Computed values

[PBE0-D3(BJ)/SMD//B3LYP-D4] aq. reaction producing SiH2(OH)(ONH2) + SbH3 from NH2OH + SiH2(OH)(SbH2), undissociated solutes at 1 mol L⁻¹ in pure water, no explicit solvent molecules (remark: checked against only a few measurements): free-energy change ΔG from reactants to products at 25 °C = -56.2 kJ mol⁻¹
[r²SCAN-D4/SMD//B3LYP-D4] the aqueous reaction SiF3(SiF3) + H2O → SiHF3 + SiF3(OH), undissociated molecules at 1 mol/L in pure water, no explicit solvent (remark: checked against only a few measurements): free-energy change ΔG from reactants to products at 25 °C = -151.1 kJ mol⁻¹
[DLPNO-CCSD(T)/CBS//B3LYP-D4 plus ωB97M-V/SMD solvation] the aqueous reaction H2O2 + SiF2(OH)(NHSiH3) → SiH3(NH2) + SiF2(OH)(OOH), undissociated molecules at 1 mol/L in pure water, no explicit solvent (remark: checked against only a few measurements): free-energy change ΔG from reactants to products at 25 °C = 1.5 kJ mol⁻¹
[r²SCAN-D4/SMD//B3LYP-D4] the aqueous reaction CH3C(O)OOH + Si(OH)3(Si(GeH3)2(SiH3)) → CH3COOH + Si(OH)3(OSi(GeH3)2(SiH3)), undissociated molecules at 1 mol/L in pure water, no explicit solvent (remark: checked against only a few measurements): free-energy change ΔG from reactants to products at 25 °C = -496.0 kJ mol⁻¹